Ni5AuInCo in Immm / DFT-HSE06 (remark: doubtful: it includes the strain energy of another functional's geometry) / energy of mixing from Ni5AuIn2 and Ni5AuCo2 in the I4/mmm structure 7.149 meV/atom
Au₂Co₃InNi₁₀ in Pmmm / DFT-HSE06 (remark: doubtful: it includes the strain energy of another functional's geometry) / energy of mixing from Ni5AuIn2 and Ni5AuCo2 in the I4/mmm structure 34.82 meV/atom